First-principles data

Al$_3$NiRu$_2$ (space group P4/mmm)
functional: GGA-PBEsol
N(E) within ~0.2 eV of E$_F$: 0.588 states/eV per atom

(110) VTiC surface (space group I-42d), d$_{slab}$ = 9.7 Å
functional: WC
N(E) within ~0.2 eV of E$_F$: 0.955 states/eV per atom

hafnium nitride (HfN) (space group P6$_3$/mmc), (11-20) surface plane, d$_{slab}$ = 7.9 Å
functional: HSE
N(E) within ~0.2 eV of E$_F$: 0.223 states/eV per atom

(100) Au$_3$Pt surface (space group I4/mmm), d$_{slab}$ = 6.2 Å
functional: r²SCAN
N(E) within ~0.2 eV of E$_F$: 0.418 states/eV per atom

(0001) Mo$_2$Ta$_5$ surface (space group R-3m), d$_{slab}$ = 6.5 Å
functional: DFT-LDA
N(E) within ~0.2 eV of E$_F$: 1.551 states/eV per atom

(11-20) Ga$_2$PdPtZr$_2$ surface (space group P-6m2), d$_{slab}$ = 11.2 Å
functional: r²SCAN+SOC
N(E) within ~0.2 eV of E$_F$: 0.681 states/eV per atom

(110) AgPdY$_2$ surface (space group P4/mmm), d$_{slab}$ = 5.0 Å
functional: r²SCAN
N(E) within ~0.2 eV of E$_F$: 0.929 states/eV per atom

(100) IrLaMgSi$_2$ surface (space group I-4m2), d$_{slab}$ = 6.2 Å
functional: vdW-DF2
N(E) within ~0.2 eV of E$_F$: 0.619 states/eV per atom

Zn$_4$Cu$_5$Ag (space group P4/mmm)
functional: HSE
N(E) within ~0.2 eV of E$_F$: 0.214 states/eV per atom

Cu$_5$AgNi (space group R3m)
functional: r²SCAN+rVV10
N(E) within ~0.2 eV of E$_F$: 0.415 states/eV per atom
spin polarisation in the vicinity of the Fermi level: -21.81 %
highest spin magnetic moment among all atomic sites: 0.400 μB

(110) AlNiPdTi surface (space group F-43m), d$_{slab}$ = 12.8 Å
functional: vdW-DF3-opt1
N(E) within ~0.2 eV of E$_F$: 0.776 states/eV per atom

Pd2AgSb, (110) film, about 9 Å thick (on the ordered crystal's own axes), with Au for the outermost Ag
functional: BLYP
N(E) within ~0.2 eV of E$_F$: 0.479 states/eV per atom

Ba2MgAu6Al, (11-20) film, about 10 Å thick (on the ordered crystal's own axes), with Cu for the outermost Au
functional: r²SCAN
N(E) within ~0.2 eV of E$_F$: 0.423 states/eV per atom

(101) Co$_4$Ir surface (space group I4/mmm), d$_{slab}$ = 7.6 Å
functional: DFT-LDA
N(E) within ~0.2 eV of E$_F$: 1.461 states/eV per atom
spin polarisation in the vicinity of the Fermi level: -37.69 %
highest spin magnetic moment among all atomic sites: 1.823 μB

(10-10) InPt$_2$Gd surface (space group P6$_3$/mmc), d$_{slab}$ = 3.9 Å
functional: HISS
N(E) within ~0.2 eV of E$_F$: 0.461 states/eV per atom
highest spin magnetic moment among all atomic sites: 7.098 μB

(0001) Ni3Sn-type AlLa$_3$ surface (space group P6$_3$/mmc), d$_{slab}$ = 5.4 Å
functional: r²SCAN
N(E) within ~0.2 eV of E$_F$: 1.244 states/eV per atom

(110) Mo$_4$WTa$_5$ surface (space group P4/mmm), d$_{slab}$ = 6.8 Å
functional: r²SCAN
remark: doubtful
N(E) within ~0.2 eV of E$_F$: 0.915 states/eV per atom

W$_2$TaS$_4$Se$_2$ (space group Cm), two-dimensional crystal, 1L
functional: r²SCAN
N(E) within ~0.2 eV of E$_F$: 0.324 states/eV per atom

(11-20) Ga$_2$Au$_2$CaSr surface (space group P-3m1), d$_{slab}$ = 9.1 Å
functional: r²SCAN
N(E) within ~0.2 eV of E$_F$: 0.542 states/eV per atom

(100) AuAsTe surface (space group C2/m), d$_{slab}$ = 11.9 Å
functional: WC
remark: doubtful
N(E) within ~0.2 eV of E$_F$: 0.413 states/eV per atom

(110) Ga$_4$ZnMn$_5$ surface (space group P4/mmm), d$_{slab}$ = 7.6 Å
functional: GGA-PBEsol
N(E) within ~0.2 eV of E$_F$: 0.712 states/eV per atom
spin polarisation in the vicinity of the Fermi level: -7.68 %
highest spin magnetic moment among all atomic sites: 3.120 μB

(010) GaPdF$_6$ surface (space group P-1), d$_{slab}$ = 11.2 Å
functional: HSE
N(E) within ~0.2 eV of E$_F$: 0.446 states/eV per atom

(110) AlV$_3$ surface (space group P4/mmm), d$_{slab}$ = 6.5 Å
functional: r²SCAN
N(E) within ~0.2 eV of E$_F$: 1.128 states/eV per atom

Mg3Au2In (space group Pmc21), (110) surface, 11.9 Å film
functional: HSE
remark: doubtful
N(E) within ~0.2 eV of E$_F$: 0.298 states/eV per atom

V4InC2Sb (space group P-6m2)
functional: GGA-PBEsol
N(E) within ~0.2 eV of E$_F$: 0.768 states/eV per atom
polycrystalline shear modulus in the Voigt-Reuss-Hill approximation: 77.45 GPa
polycrystalline Young's modulus (Hill): 197.4 GPa
single-crystal elastic constant C11: 227.6 GPa
single-crystal elastic constant C12: 62.48 GPa
single-crystal elastic constant C13: 123.2 GPa

AlIn$_3$P$_4$ (space group R-3m)
functional: rVV10
N(E) within ~0.2 eV of E$_F$: 0.513 states/eV per atom

Pt$_6$Y$_2$Si (space group C2/m)
functional: GGA-PBEsol
N(E) within ~0.2 eV of E$_F$: 0.383 states/eV per atom
polycrystalline shear modulus in the Voigt-Reuss-Hill approximation: 62.47 GPa
polycrystalline Young's modulus (Hill): 168.6 GPa
polycrystalline Poisson's ratio ν (Hill average): 0.349
polycrystalline P-wave velocity: 4.284 km/s
transverse sound velocity v$_t$ of the polycrystalline aggregate: 2.063 km/s

pentacopper silicide (Cu$_5$Si) (space group P-62m), (10-10) surface plane, d$_{slab}$ = 11.4 Å
functional: HSE12s
N(E) within ~0.2 eV of E$_F$: 0.268 states/eV per atom

Pt$_5$Ta, (110) surface slab, approx. thickness: 14 Å, orientation: {311} (parent cubic basis), substitution: Ni for outermost Pt
functional: HISS
N(E) within ~0.2 eV of E$_F$: 0.419 states/eV per atom

(110) Ir$_5$Ru surface (space group P4/mmm), d$_{slab}$ = 3.8 Å
functional: r²SCAN+SOC
N(E) within ~0.2 eV of E$_F$: 1.774 states/eV per atom

(001) Sc$_2$YTe$_4$ surface (space group C2/m), d$_{slab}$ = 19.2 Å
functional: r²SCAN
N(E) within ~0.2 eV of E$_F$: 0.518 states/eV per atom

(010) Pt$_5$Co surface (space group Cmmm), d$_{slab}$ = 5.8 Å
functional: GGA-PBEsol
N(E) within ~0.2 eV of E$_F$: 1.450 states/eV per atom
highest spin magnetic moment among all atomic sites: 2.123 μB